Simulation summary

Crystal  Space group  System  Theory  Remark  Result
Hf2TiOs2Pd2  I4/mmm  (001) surface  r²SCAN  -  r²SCAN adsorption energy E_ads of molecularly adsorbed H2O -0.41 eV
BiAl2O3F3  Pnma  -  r2SCAN+D4  -  V/N 11.4 Å3/atom
AgCu2NbTe4  P-42m  -  r2SCAN+rVV10  -  bulk elastic modulus 33 GPa
K3Gd3O5NH  Cm  -  r²SCAN  the magnetic order is undecided  magnetic moment per atom 0.54 Bohr magnetons per atom
NaGa3O5  C2/m  point defect H(i)  derived from HSE06, and from the study of a defect (r2SCAN, against HSE06's band edges)  -  H⁺ formation energy at the hydrogen donor level 2.16 eV
NiCo4Te10  C2/m  -  r²SCAN  -  V/N 23.4 Å3/atom
In4W6N9  P-6m2  -  r2SCAN+rVV10  -  ρ_calc 11.87 g/cc; decomposition energy ΔEd (compound minus competing phases) 9 meV per atom; cohesive energy per atom 5.96 eV atom⁻¹; density of states at the Fermi level 0.25 per eV per atom
ScGa2Al  P-3m1  (0001) facet, slab: large  RPBE  -  DFT-RPBE adsorption energy E_ads of H 0.10 eV; E_ads of CO (RPBE) -0.75 eV; RPBE adsorption energy difference ΔE_H − ΔE_CO 0.85 eV
Na8Bi3Nb4SbO24  R3  -  r²SCAN  -  calculated band gap 2.19 eV
MgTa10O26  Pc  -  r²SCAN  -  bulk elastic modulus 215 GPa
HfMnHg2  P4/nmm  -  r²SCAN  -  G-modulus 23 GPa; E 64 GPa
Mg2InAlO5  R3m  -  r²SCAN  -  V/N 11.3 Å3/atom
W2Te3Se  Pm  -  r2SCAN+rVV10  -  formation energy per atom -0.22 eV atom⁻¹
ZnNiF6  R-3  -  r2SCAN+rVV10  -  ρ_calc 4.60 g/cc; decomposition energy ΔEd (compound minus competing phases) -99 meV per atom; cohesive energy per atom 3.54 eV atom⁻¹
rutile GeO2  P42/mnm  point defect Mn(Ge)  the study of a defect in HSE06 (with r2SCAN's lattice and size correction)  -  HSE06 defect acceptor level above the VBM 2.53 eV; min(ET − EV, EC − ET) for the deepest defect level in HSE06 1.22 eV
BaAlON  Cmce  -  r2SCAN+rVV10  -  formation energy per atom -2.19 eV atom⁻¹
1T-NbTe2  P-3m1  -  r2SCAN+D4  the magnetic order is undecided  magnetic moment per atom 0.00 Bohr magnetons per atom
MgBeF4  Ia-3d  -  r²SCAN  -  formation energy per atom -3.52 eV atom⁻¹
ZnBe4Se5  I-4  -  HSE  -  calculated smallest direct band-gap energy Eg,dir 4.09 eV; calculated Eg^SOC 3.44 eV
Mg2FeRu3Os2Si8  P-1  -  HSE  -  calculated Eg^SOC 0.84 eV
Ti4Mo6CuC8As3  Aem2  -  r²SCAN  -  magnetic moment per atom 0.00 Bohr magnetons per atom
Ba7Al12O25  R3m  -  HSE  -  ρ_calc 3.38 g/cc; decomposition energy ΔEd (compound minus competing phases) 76 meV per atom
Y5Pt2In4  Pbam  neutral Pt vacancy  r²SCAN  -  change in total cell magnetization due to one vacancy 0.00 μB
MnFe4As4  I4/m  -  r²SCAN  -  G-modulus 63 GPa; E 152 GPa